{"formula": "MgIn2HfO6", "sg": "R3", "case": "neutral In-on-Hf antisite, 40-atom cell, from the pure elements", "xc": "HSE06", "remark": "doubtful: it includes the strain energy of another functional's geometry", "formation enthalpy [eV]": 8.9}
{"formula": "TlCrF6", "sg": "R-3", "case": "neutral chromium antisite on the thallium site, pure-element reservoirs, 32-atom supercell", "xc": "r2SCAN", "formation enthalpy [eV]": -3.9}
{"formula": "Ta3Mo5", "sg": "Cmmm", "case": "neutral molybdenum antisite on the tantalum site (site 2 of 2), 32-atom simulation cell, Mo-rich chemical potentials", "xc": "HSE06", "remark": "doubtful: it includes the strain energy of another functional's geometry", "formation enthalpy [eV]": -0.1}
{"formula": "VHf4TaC6", "sg": "P1", "case": "neutral Hf vacancy (site 2 of 4), 36-atom cell, from the pure elements", "xc": "HSE06", "remark": "doubtful: it includes the strain energy of another functional's geometry", "formation enthalpy [eV]": 7.7}
{"formula": "Ag2GaGeTe4", "sg": "I-4", "case": "neutral germanium antisite on the silver site (site 1 of 2), pure-element reservoirs, 32-atom supercell", "xc": "LDA", "remark": "doubtful: it includes the strain energy of another functional's geometry", "formation enthalpy [eV]": 1.0}
{"formula": "Ba2OsInO6", "sg": "Fm-3m", "case": "neutral vacancy on the oxygen sublattice, pure-element reservoirs, 40-atom supercell", "xc": "r2SCAN", "remark": "not the ground state", "formation enthalpy [eV]": 4.6}
{"formula": "CrN2", "sg": "P63/mmc", "case": "neutral vacancy on the chromium sublattice, 54-atom simulation cell, N-rich chemical potentials", "xc": "PBEsol", "formation enthalpy [eV]": 4.9}
{"formula": "MgZnO2", "sg": "C222", "case": "neutral Zn vacancy (site 1 of 2), 24-atom cell, from the pure elements", "xc": "PBEsol+D3", "remark": "doubtful: it includes the strain energy of another functional's geometry", "formation enthalpy [eV]": 6.2}
{"formula": "BaMgAl2Si", "sg": "Imm2", "case": "neutral vacancy on the aluminum sublattice (4-fold site), pure-element reservoirs, 25-atom supercell", "xc": "HSE06", "remark": "doubtful: it includes the strain energy of another functional's geometry", "formation enthalpy [eV]": 1.3}
{"formula": "Al2SnO5", "sg": "Cmcm", "case": "neutral vacancy on the tin sublattice, pure-element reservoirs, 48-atom supercell", "xc": "PBEsol", "formation enthalpy [eV]": 11.0}
{"formula": "Ti2Au", "sg": "I4/mmm", "case": "neutral vacancy on the titanium sublattice, 27-atom simulation cell, Ti-rich chemical potentials", "xc": "rMS-RPBEl", "remark": "doubtful: it includes the strain energy of another functional's geometry", "formation enthalpy [eV]": 3.1}
{"formula": "Mg3Y3IrPt2", "sg": "P31m", "case": "neutral vacancy on the magnesium sublattice, pure-element reservoirs, 27-atom supercell", "xc": "LDA", "remark": "doubtful: it includes the strain energy of another functional's geometry", "formation enthalpy [eV]": 2.2}
{"formula": "Pd2GeO6", "case": "neutral vacancy on the oxygen sublattice (next to 2 Ge and 1 Pd) in a sheet, pure-element reservoirs, 27-atom supercell", "xc": "r2SCAN", "formation enthalpy [eV]": 2.5}
{"formula": "Rb2TaSCl5", "sg": "I4mm", "case": "neutral vacancy on the rubidium sublattice, pure-element reservoirs, 36-atom supercell", "xc": "r2SCAN", "formation enthalpy [eV]": 5.3}
{"formula": "InGaSSe", "sg": "Pmn21", "case": "neutral vacancy on the gallium sublattice, pure-element reservoirs, 32-atom supercell", "xc": "PET-OMAD-S (machine-learned potential)", "formation enthalpy [eV]": 2.9}
{"formula": "Fe3PdNi4", "sg": "Pmma", "case": "neutral vacancy on the iron sublattice (site 2 of 3), pure-element reservoirs, 32-atom supercell", "xc": "MACE-MPA-0 (machine-learned potential)", "formation enthalpy [eV]": 1.6}
{"formula": "LaRh2GaGe", "sg": "I4mm", "case": "neutral Ge-on-Rh antisite, 25-atom cell, from the pure elements", "xc": "r2SCAN", "formation enthalpy [eV]": 1.9}
{"formula": "LiHfPtAl", "sg": "F-43m", "case": "neutral vacancy on the lithium sublattice, pure-element reservoirs, 32-atom supercell", "xc": "PET-MAD-S 1.6 (machine-learned potential)", "formation enthalpy [eV]": 0.0}
{"formula": "ScOF", "sg": "Fddd", "case": "neutral vacancy on the fluorine sublattice, pure-element reservoirs, 48-atom supercell", "xc": "LDA", "remark": "doubtful: it includes the strain energy of another functional's geometry", "formation enthalpy [eV]": 7.0}
{"formula": "Sr2AuGe3", "sg": "Fmmm", "case": "neutral vacancy on the germanium sublattice (site 2 of 2), pure-element reservoirs, 24-atom supercell", "xc": "r2SCAN", "formation enthalpy [eV]": 1.5}
{"formula": "CuSbF6", "sg": "R-3", "case": "neutral antimony antisite on the copper site, pure-element reservoirs, 32-atom supercell", "xc": "PBEsol", "remark": "doubtful: it relaxed to a cell whose proportions differ from the given one's by over 8%", "formation enthalpy [eV]": -0.8}
{"formula": "Au3InSbBi", "sg": "P21/m", "case": "neutral vacancy on the bismuth sublattice, pure-element reservoirs, 24-atom supercell", "xc": "vdW-DF-cx", "remark": "doubtful: it includes the strain energy of another functional's geometry", "formation enthalpy [eV]": 0.7}
{"formula": "TaMnPt2", "sg": "P4/mmm", "case": "neutral vacancy on the manganese sublattice, pure-element reservoirs, 32-atom supercell", "xc": "r²SCAN+rVV10", "formation enthalpy [eV]": 2.4}
{"formula": "YPd4Zn8", "sg": "C2/m", "case": "neutral vacancy on the zinc sublattice (site 1 of 4), pure-element reservoirs, 26-atom supercell", "xc": "PET-OMat-S (machine-learned potential)", "formation enthalpy [eV]": 0.8}
{"formula": "Cu3Zn", "sg": "C2/m", "case": "neutral Cu vacancy (site 2 of 3), 32-atom cell, Zn-rich", "xc": "PET-MAD-S 1.6 (machine-learned potential)", "formation enthalpy [eV]": 0.9}
{"formula": "Mg14CuAl", "sg": "P-6m2", "case": "neutral aluminum antisite on the magnesium site (next to 2 Cu and 10 Mg), pure-element reservoirs, 48-atom supercell", "xc": "HSE06", "remark": "doubtful: it includes the strain energy of another functional's geometry", "formation enthalpy [eV]": 0.3}
{"formula": "PtCu5Zn6", "sg": "Immm", "case": "neutral vacancy on the copper sublattice (site 3 of 3), pure-element reservoirs, 36-atom supercell", "xc": "HSE06", "remark": "doubtful: it includes the strain energy of another functional's geometry", "formation enthalpy [eV]": 0.6}
{"formula": "WMoSSe3", "sg": "P-6m2", "case": "neutral selenium antisite on the tungsten site (next to 6 S), pure-element reservoirs, 36-atom supercell", "xc": "r²SCAN+D3(BJ)-ATM", "formation enthalpy [eV]": 5.5}
{"formula": "PbPoMnO6", "sg": "P312", "case": "neutral vacancy on the oxygen sublattice, pure-element reservoirs, 27-atom supercell", "xc": "HSE06", "remark": "doubtful: it includes the strain energy of another functional's geometry", "formation enthalpy [eV]": 1.6}
{"formula": "RbCl2F", "sg": "P4/mmm", "case": "neutral interstitial lithium, pure-element reservoirs, 32-atom supercell", "xc": "r²SCAN+rVV10", "remark": "doubtful: it includes the strain energy of another functional's geometry", "formation enthalpy [eV]": -3.0}
{"formula": "ScNiAlO4", "sg": "Imma", "case": "neutral vacancy on the oxygen sublattice (2-fold site), pure-element reservoirs, 28-atom supercell", "xc": "HSE06", "remark": "not the ground state; doubtful: it includes the strain energy of another functional's geometry", "formation enthalpy [eV]": 5.9}
{"formula": "Y4SnN2S", "sg": "P-6m2", "case": "neutral vacancy on the yttrium sublattice (site 1 of 2), pure-element reservoirs, 32-atom supercell", "xc": "HSE06", "remark": "doubtful: it includes the strain energy of another functional's geometry", "formation enthalpy [eV]": 3.0}